First-principles data

bare copper(111), reaction Hf(OtBu)4 → C16H35HfO4* + H* (by C-H scission; Hf(OtBu)4 = tetrakis(tert-butoxo)hafnium), A = 1.48 nm² per cell
functional: r2SCAN+rVV10
Bader charge of the reacting Cu atom at the transition state: 0.17 e
Bader charge of the reacting C atom at the transition state: -0.18 e
Bader charge of the reacting H atom at the transition state: -0.12 e